Simulation summary

compound, space group, theory, result
RbAgYBr6, C2, r2SCAN+rVV10 shifted to the HSE06 gap, refractive index at long wavelengths 2.01; electronic permittivity 4.02; refractive index at 589 nm 1.77; birefringence at long wavelengths 0.344; birefringence at 589 nm 0.541; onset of direct absorption at 1 per μm 1.26 eV
beta-RbMnCl3·2H2O, -, r2SCAN+U shifted to the HSE06 gap, refractive index at long wavelengths 1.63; electronic permittivity 2.67; refractive index at 589 nm 1.65; birefringence at long wavelengths 0.067; birefringence at 589 nm 0.071; Abbe number 48
3R-AgScO2, -, r2SCAN shifted to the HSE06 gap, refractive index at long wavelengths 2.22; electronic permittivity 4.94; refractive index at 589 nm 2.31; birefringence at long wavelengths 0.096; birefringence at 589 nm 0.125; Abbe number 18
K2HfBr5Cl, I4mm, r2SCAN+rVV10 shifted to the HSE06 gap, refractive index at long wavelengths 1.86; electronic permittivity 3.46; refractive index at 589 nm 1.91; birefringence at long wavelengths 0.017; birefringence at 589 nm 0.021; Abbe number 22
ordered Rb1.5K0.5RhO3, C2/m, r2SCAN shifted to the HSE06 gap, refractive index at long wavelengths 1.83; electronic permittivity 3.36; refractive index at 589 nm 2.44; birefringence at long wavelengths 0.385; birefringence at 589 nm 1.575; onset of direct absorption at 1 per μm 2.14 eV
RbTlCl3, R-3, r2SCAN+rVV10 shifted to the HSE06 gap, refractive index at long wavelengths 1.91; electronic permittivity 3.63; refractive index at 589 nm 2.09; birefringence at long wavelengths 0.064; birefringence at 589 nm 0.132; onset of direct absorption at 1 per μm 2.66 eV
Ba2FeS3, Pnma, r2SCAN+rVV10 shifted to the HSE06 gap, refractive index at long wavelengths 2.22; electronic permittivity 4.94; refractive index at 589 nm 2.35; birefringence at long wavelengths 0.054; birefringence at 589 nm 0.087; onset of direct absorption at 1 per μm 2.47 eV
Cs3LaU2O9, P-3m1, r2SCAN shifted to the HSE06 gap + spin-orbit coupling, refractive index at long wavelengths 2.05; electronic permittivity 4.20; refractive index at 589 nm 2.11; birefringence at long wavelengths 0.003; birefringence at 589 nm 0.004; Abbe number 23